r²SCAN run on CaSiAs2 (I-42d) (remark: signs depend on the cell's orientation) finished: electrons' part of the Pockels coefficient (r63) = -1.38 pm/V, electrons' part of the Pockels coefficient (r41) = -1.50 pm/V
r²SCAN run on BaLaGaO4 (P2_12_12_1) (remark: signs depend on the cell's orientation) finished: electrons' part of the Pockels coefficient (r52) = 0.18 pm/V, electrons' part of the Pockels coefficient (r63) = 0.18 pm/V, electrons' part of the Pockels coefficient (r41) = 0.17 pm/V
r²SCAN run on Mg2GeSiN4 (Pmn21) (remark: signs depend on the cell's orientation) finished: electrons' part of the Pockels coefficient (r33) = 0.14 pm/V, electrons' part of the Pockels coefficient (r13) = 0.11 pm/V, electrons' part of the Pockels coefficient (r51) = 0.11 pm/V, electrons' part of the Pockels coefficient (r23) = -0.30 pm/V, electrons' part of the Pockels coefficient (r42) = -0.28 pm/V
r²SCAN run on Mg4B6O13 (I-43m) (remark: signs depend on the cell's orientation) finished: electrons' part of the Pockels coefficient (r41) = -0.56 pm/V
r²SCAN run on Cu2SiSe3 (Cmc2_1) (remark: signs depend on the cell's orientation) finished: electrons' part of the Pockels coefficient (r33) = -2.34 pm/V, electrons' part of the Pockels coefficient (r51) = 1.41 pm/V, electrons' part of the Pockels coefficient (r13) = 1.59 pm/V, electrons' part of the Pockels coefficient (r42) = 0.96 pm/V, electrons' part of the Pockels coefficient (r23) = 1.10 pm/V
r²SCAN run on Lu4Zr3O12 (P1) (remark: signs depend on the cell's orientation) finished: electrons' part of the Pockels coefficient (r62) = -0.16 pm/V, electrons' part of the Pockels coefficient (r11) = -0.05 pm/V, electrons' part of the Pockels coefficient (r12) = 0.07 pm/V, electrons' part of the Pockels coefficient (r21) = -0.16 pm/V, electrons' part of the Pockels coefficient (r13) = -0.11 pm/V, electrons' part of the Pockels coefficient (r61) = 0.07 pm/V
r²SCAN run on MgCd2S3 (Cmc21) (remark: signs depend on the cell's orientation) finished: electrons' part of the Pockels coefficient (r33) = -1.44 pm/V, electrons' part of the Pockels coefficient (r23) = 0.78 pm/V, electrons' part of the Pockels coefficient (r42) = 0.77 pm/V, electrons' part of the Pockels coefficient (r51) = 0.70 pm/V, electrons' part of the Pockels coefficient (r13) = 0.71 pm/V
r²SCAN run on Mg3MoO6 (R3) (remark: signs depend on the cell's orientation) finished: electrons' part of the Pockels coefficient (r33) = -1.44 pm/V, electrons' part of the Pockels coefficient (r13) = 0.47 pm/V, electrons' part of the Pockels coefficient (r51) = 0.48 pm/V, electrons' part of the Pockels coefficient (r41) = 0.00 pm/V, electrons' part of the Pockels coefficient (r22) = 0.11 pm/V, electrons' part of the Pockels coefficient (r11) = -0.27 pm/V
r²SCAN run on NaY3SiS7 (P6_3) (remark: signs depend on the cell's orientation) finished: electrons' part of the Pockels coefficient (r13) = 0.05 pm/V, electrons' part of the Pockels coefficient (r33) = -0.54 pm/V, electrons' part of the Pockels coefficient (r51) = 0.05 pm/V, electrons' part of the Pockels coefficient (r41) = 0.00 pm/V
r²SCAN run on Al2CO (Pna2_1) (remark: signs depend on the cell's orientation) finished: electrons' part of the Pockels coefficient (r33) = 0.47 pm/V, electrons' part of the Pockels coefficient (r42) = -0.04 pm/V, electrons' part of the Pockels coefficient (r23) = -0.04 pm/V, electrons' part of the Pockels coefficient (r13) = 0.16 pm/V, electrons' part of the Pockels coefficient (r51) = 0.15 pm/V
r²SCAN and r²SCAN+rVV10 run on WMo2Se2S4 (P3m1) (remark: signs depend on the cell's orientation) finished: electrons' part of the Pockels coefficient (r33) = 1.15 pm/V, electrons' part of the Pockels coefficient (r51) = -0.25 pm/V, electrons' part of the Pockels coefficient (r13) = -0.09 pm/V, electrons' part of the Pockels coefficient (r22) = 0.07 pm/V
r²SCAN run on Sr6Nb2O11 (P1) (remark: signs depend on the cell's orientation) finished: electrons' part of the Pockels coefficient (r22) = -0.21 pm/V, electrons' part of the Pockels coefficient (r21) = -0.06 pm/V, electrons' part of the Pockels coefficient (r62) = -0.06 pm/V, electrons' part of the Pockels coefficient (r32) = 0.20 pm/V, electrons' part of the Pockels coefficient (r61) = -0.07 pm/V, electrons' part of the Pockels coefficient (r43) = 0.20 pm/V
r²SCAN and r²SCAN+rVV10 run on greenockite (CdS) (remark: signs depend on the cell's orientation) finished: electrons' part of the Pockels coefficient (r33) = -1.74 pm/V, electrons' part of the Pockels coefficient (r13) = 0.93 pm/V, electrons' part of the Pockels coefficient (r51) = 0.91 pm/V
r²SCAN run on Zn3Al2SeS5 (R3) (remark: signs depend on the cell's orientation) finished: electrons' part of the Pockels coefficient (r51) = 0.58 pm/V, electrons' part of the Pockels coefficient (r13) = 0.59 pm/V, electrons' part of the Pockels coefficient (r11) = 0.32 pm/V, electrons' part of the Pockels coefficient (r33) = -0.45 pm/V, electrons' part of the Pockels coefficient (r41) = 0.00 pm/V, electrons' part of the Pockels coefficient (r22) = 0.01 pm/V
r²SCAN run on HgZn3S4 (P-43m) (remark: signs depend on the cell's orientation) finished: electrons' part of the Pockels coefficient (r41) = -2.19 pm/V
r²SCAN run on LuInO3 (P6_3cm) (remark: signs depend on the cell's orientation) finished: electrons' part of the Pockels coefficient (r33) = -0.12 pm/V, electrons' part of the Pockels coefficient (r51) = 0.17 pm/V, electrons' part of the Pockels coefficient (r13) = 0.17 pm/V
r²SCAN run on B2O3-II (remark: signs depend on the cell's orientation) finished: electrons' part of the Pockels coefficient (r13) = 0.34 pm/V, electrons' part of the Pockels coefficient (r33) = -0.47 pm/V, electrons' part of the Pockels coefficient (r51) = 0.34 pm/V, electrons' part of the Pockels coefficient (r23) = 0.30 pm/V, electrons' part of the Pockels coefficient (r42) = 0.29 pm/V
r²SCAN run on CaAl2O4 (P21) (remark: signs depend on the cell's orientation) finished: electrons' part of the Pockels coefficient (r22) = -0.08 pm/V, electrons' part of the Pockels coefficient (r12) = 0.02 pm/V, electrons' part of the Pockels coefficient (r32) = -0.07 pm/V, electrons' part of the Pockels coefficient (r52) = -0.02 pm/V, electrons' part of the Pockels coefficient (r41) = -0.02 pm/V, electrons' part of the Pockels coefficient (r61) = 0.02 pm/V
r²SCAN run on KSr(CO3)F (P-6m2) (remark: signs depend on the cell's orientation) finished: electrons' part of the Pockels coefficient (r22) = -1.40 pm/V
r²SCAN run on Sm3CuSiS7 (P6_3) (remark: signs depend on the cell's orientation) finished: electrons' part of the Pockels coefficient (r33) = -0.30 pm/V, electrons' part of the Pockels coefficient (r13) = -0.04 pm/V, electrons' part of the Pockels coefficient (r51) = -0.04 pm/V, electrons' part of the Pockels coefficient (r41) = 0.00 pm/V
r²SCAN and r²SCAN+rVV10 run on CdSb2 (Pna21) (remark: signs depend on the cell's orientation) finished: electrons' part of the Pockels coefficient (r42) = 1.81 pm/V, electrons' part of the Pockels coefficient (r13) = -1.80 pm/V, electrons' part of the Pockels coefficient (r51) = -1.66 pm/V, electrons' part of the Pockels coefficient (r33) = 1.80 pm/V, electrons' part of the Pockels coefficient (r23) = 1.86 pm/V
r²SCAN run on wurtzstannite Cu2ZnGeS4 (remark: signs depend on the cell's orientation) finished: electrons' part of the Pockels coefficient (r33) = -3.20 pm/V, electrons' part of the Pockels coefficient (r23) = 0.83 pm/V, electrons' part of the Pockels coefficient (r42) = 0.81 pm/V, electrons' part of the Pockels coefficient (r51) = -0.07 pm/V, electrons' part of the Pockels coefficient (r13) = -0.08 pm/V
r²SCAN run on Ca4BiPO (I4mm) (remark: signs depend on the cell's orientation) finished: electrons' part of the Pockels coefficient (r13) = 0.19 pm/V, electrons' part of the Pockels coefficient (r33) = -0.61 pm/V, electrons' part of the Pockels coefficient (r51) = 0.21 pm/V
r²SCAN and r²SCAN+rVV10 run on Ge2TeS2 (Cc) (remark: signs depend on the cell's orientation) finished: electrons' part of the Pockels coefficient (r62) = 9.44 pm/V, electrons' part of the Pockels coefficient (r21) = 7.52 pm/V, electrons' part of the Pockels coefficient (r11) = 2.19 pm/V, electrons' part of the Pockels coefficient (r53) = -2.54 pm/V, electrons' part of the Pockels coefficient (r31) = -3.22 pm/V, electrons' part of the Pockels coefficient (r13) = -1.85 pm/V